DFT results

With MACE-MPA-0 (machine-learned potential), we obtain for intermetallic Nb2VMn3 (space group No. 123) ((110) biaxial strain, ε = +1%) a lowest optical-branch frequency at the BZ center (negative for an imaginary mode) of 87.50 cm^-1.
Calculations on ordered HfGe0.5Si0.5O4 (space group No. 12) with B3PW91 yield a calculated energy gap of 3.57 eV.
Calculations on kesterite Cu2MgSe4Sn (under +3% shear between [110] and [001]) with PBEsol yield a ΔE vs. the undeformed cell of 1.917 meV atom⁻¹ and a shear stress τ of 0.879 GPa.
Calculations on intermetallic ZrNiCuAl (space group No. 216) with r2SCAN yield a D(E) averaged from about 0.2 eV below to about 0.2 eV above EF of 0.421 states/eV per atom, an average Fermi velocity of 3.895 10⁵ m/s, a polarization-averaged intraband plasma energy of 3.466 eV and an orientationally averaged ρλ figure of merit of 17.46 10⁻¹⁶ Ω m².
With r2SCAN, we obtain for K2HfRuO6 (potassium hafnium ruthenium oxide) (space group No. 225) a V/N of 12.6 Å^3/atom.
Calculations on ordered Sn0.25Si0.75 (space group No. 8) ((001) biaxial strain, ε = +3%) with r2SCAN (remark: without LO-TO splitting) yield a highest Γ-point phonon frequency of 462 cm^-1.
Calculations on intermetallic Li3Au4Zn (space group No. 123) with PBEsol+D3(BJ) yield a D(E) averaged from about 0.2 eV below to about 0.2 eV above EF of 0.265 states/eV per atom.
With HSE06, we obtain for intermetallic Ir2CoNi (space group No. 12) ([100] axis strained uniaxially by +1.5%) a magnetic moment of 1.08 μB/atom.